Simulation summary

## NbZr$_2$Zn$_3$ in P4/mmm
r2SCAN meta-GGA results
volume: 18 Å³ per atom